{"compound": "Y₃Fe₄Ga₄", "space_group": "#217", "system": "(001) facet, thickness t = 7.3 Å", "method": "HSE12", "remark": "doubtful: it includes the strain energy of another functional's geometry", "surface energy [J/m^2]": 1.38}
{"compound": "Hf2TaIr", "space_group": "P4/mmm", "system": "(110) surface, 4.6 Å film", "method": "HSEsol", "remark": "doubtful: it includes the strain energy of another functional's geometry", "surface energy [J/m^2]": 1.98}
{"compound": "Ni₂HfGe₂", "space_group": "#129", "system": "(100) facet, thickness t = 5.6 Å", "method": "r²SCAN+rVV10", "surface energy [J/m^2]": 1.96}
{"compound": "MgZn₃O₄", "space_group": "#139", "system": "(100) facet, thickness t = 10.6 Å", "method": "r2SCAN meta-GGA", "surface energy [J/m^2]": 0.90}
{"compound": "PdTl₂Cl₆", "space_group": "#225", "system": "(111) facet, thickness t = 11.2 Å", "method": "rSCAN", "remark": "doubtful: it includes the strain energy of another functional's geometry", "surface energy [J/m^2]": 0.08}
{"compound": "Na₄UO₅", "space_group": "#87", "system": "(001) facet, thickness t = 9.2 Å", "method": "vdW-DF-cx", "remark": "doubtful: it includes the strain energy of another functional's geometry", "surface energy [J/m^2]": 0.65}
{"compound": "HPN₂", "space_group": "#19", "system": "(100) facet, thickness t = 7.0 Å", "method": "PET-OMat-S (machine-learned potential)", "surface energy [J/m^2]": 1.85}
{"compound": "CrBr2", "space_group": "P42/mnm", "system": "(001) surface, 5.6 Å film", "method": "PET-OMat-S+D3(BJ) (machine-learned potential)", "surface energy [J/m^2]": 0.55}